DFT results

the Cu2 Ge3 Sr3(130) surface (Cmcm, no. 63) was studied in DFT (r2SCAN), where its surface energy equals 0.7 J/m².

Within DFT (r2SCAN), the Bi5 O36 Pb1 Pt1 Sc5 Sr12(100) surface (P1, no. 1) (remark: may be polar) is found to have a surface energy of 1.2 J/m².

Within DFT (r2SCAN), the (001) surface of AgAl9P4Se8 (C2) is found to have a surface energy of 0.5 J/m².

the O3 Se1 Zr2(111) surface (P21, no. 4) was studied in DFT (r2SCAN), where its surface energy equals 0.8 J/m².

the Cd3 Mg1 Se16 Y8(210) surface (P-4m2, no. 115) was studied in r2SCAN+rVV10, where its surface energy equals 0.8 J/m².

Within DFT (r2SCAN), the As4 Hg1 Mg1(010) surface (F222, no. 22) (remark: may be polar) is found to have a surface energy of 0.7 J/m².

Within DFT (r2SCAN), the O13 Si3 Sr1 Y4(0001) surface (P-6, no. 174) is found to have a surface energy of 1.0 J/m².

the Au4 Ba1 In4(001) surface (P42/nmc, no. 137) was studied in DFT (r2SCAN), where its surface energy equals 0.7 J/m².